First-principles data

Formula, Symmetry, Case, Functional, Energy of cleavage [J/m²]
In₅GaSe₃S₃, Cm, "nanosheet, 1 layer", r2SCAN+D3(BJ), 0.26
ScTeI, Pmmn, "nanosheet, 1 layer", HSE06+D3, 0.16